Relaxed structures from a DFT study of the aqueous cleavage of the Si-H bond of SiH2(CH3)-H (a cluster model of hydrogen-rich SiC or SiCO) by water; 3 further explicit waters

They can include metastable forms and fragments. Learned potentials proposed many of the starting structures.

The reactants' complex (1 C, 14 H, 4 O and 1 Si atoms, singlet), relaxed in B3LYP-D4 in a continuum of water:
20
pbc="F F F"
C 0.558 -0.206 -1.915
Si 0.935 -1.874 -1.165
H 1.549 -2.789 -2.164
O -2.131 1.523 0.237
O -1.593 -0.785 1.634
O 0.377 2.479 0.855
O 0.901 0.186 2.277
H 1.477 0.265 -2.297
H -0.153 -0.307 -2.751
H 0.114 0.463 -1.161
H -0.302 -2.524 -0.653
H 1.882 -1.747 -0.024
H -1.24 1.931 0.375
H -2.198 1.386 -0.72
H -1.571 -1.544 1.031
H -1.861 -0.016 1.072
H 0.955 2.524 0.079
H 0.672 1.673 1.348
H 0.046 -0.265 2.064
H 1.585 -0.373 1.877

The products' complex (1 C, 14 H, 4 O and 1 Si atoms, singlet), relaxed in B3LYP-D4 in a continuum of water:
20
pbc="F F F"
C 2.514 -1.276 -0.714
Si 1.876 0.464 -0.637
H 0.339 -1.843 2.685
O -3.188 0.856 0.684
O -1.574 -1.3 0.124
O -1.402 2.496 -0.591
O 0.254 0.426 -0.996
H 2.356 -1.707 -1.716
H 2.001 -1.912 0.026
H 3.595 -1.295 -0.495
H 2.584 1.338 -1.613
H 2.074 1.053 0.716
H -2.684 0.019 0.519
H -4.028 0.743 0.214
H 0.779 -2.01 2.086
H -1.175 -1.68 0.922
H -0.293 1.251 -0.871
H -1.07 3.146 0.047
H -2.105 1.991 -0.108
H -0.854 -0.76 -0.282

A reactant or product on its own (1 C, 6 H, 1 O and 1 Si atoms, singlet), relaxed in B3LYP-D4 in a continuum of water:
9
pbc="F F F"
C 0.381 -1.118 0.425
Si -0.48 0.431 -0.116
O 0.691 1.458 -0.716
H 1.125 -0.901 1.208
H -0.352 -1.833 0.834
H 0.895 -1.598 -0.424
H -1.488 0.153 -1.175
H -1.184 1.087 1.019
H 0.413 2.322 -1.056
